Calculated properties

Within r2SCAN meta-GGA, ZrNi5 (#12) is found to have a density of states within about 0.2 eV of the Fermi level of 0.988 states/eV per atom. PdAg2Sn4 (#166) was studied in DFT (PBEsol), where its density of states within about 0.2 eV of the Fermi level equals 0.427 states/eV per atom. HfTiNi2Si2 (#38) (+3% biaxial strain in (001), no Poisson relaxation) was studied in MGGAC (remark: doubtful: the average over energy may be far from the value at the Fermi level itself, and can even change the other way), where its density of states within about 0.2 eV of the Fermi level equals 0.499 states/eV per atom. Zr3CuP (#63) was studied in r2SCAN meta-GGA, where its density of states within about 0.2 eV of the Fermi level equals 0.854 states/eV per atom, its shear modulus (Hill average) equals 45.49 GPa, its Young's modulus (Hill average) equals 121.1 GPa, its Poisson's ratio (Hill average) equals 0.331, its longitudinal speed of sound in a polycrystal equals 5.385 km/s and its transverse speed of sound in a polycrystal equals 2.705 km/s. Within WC, Sr2Zn3Al5 (#115) (remark: doubtful: it includes the strain energy of another functional's geometry) is found to have an energy of formation of -0.25 eV per atom. Within r2SCAN meta-GGA, TiIrCu4 (#216) (-1.2% isotropic strain within the (001) plane) (remark: doubtful) is found to have an energy relative to the unstrained cell of 3.919 meV/atom. Li2ThBi2 (#164) (pressure: 2 GPa) was studied in HSE06 hybrid DFT, where its change in volume equals -4.458 %. CoPtAs (F-43m) was studied in r2SCAN meta-GGA, where its energy of formation equals -0.10 eV per atom. Within PET-OMat-S (machine-learned potential), cesium sodium indium chloride (#225) is found to have a shear modulus (Hill average) of 10.38 GPa, a Young's modulus (Hill average) of 26.16 GPa, an elastic constant C11 of 33.45 GPa, an elastic constant C12 of 10.46 GPa, an elastic constant C44 of 9.70 GPa and a Poisson's ratio (Hill average) of 0.260. VPtS3Se (#156) (opposite spins on successive (10-10) layers) was studied in TM (remark: doubtful: it includes the strain energy of another functional's geometry), where its energy relative to the ferromagnetic start equals 50.48 meV per V atom. Au2AlInO4 (#166) was studied in PET-OMat-S (machine-learned potential), where its elastic constant C44 equals 22.97 GPa, its Poisson's ratio (Hill average) equals 0.360, its longitudinal speed of sound in a polycrystal equals 4.525 km/s, its transverse speed of sound in a polycrystal equals 2.114 km/s and its elastic Debye temperature equals 299.0 K. Within PET-OMat-S (machine-learned potential), Nb2Co4AlGa (#123) (P4/mmm ordering, 67% unlike pairs) is found to have an energy relative to the P4/mmm order with 100% unlike pairs of 144.0 meV/atom.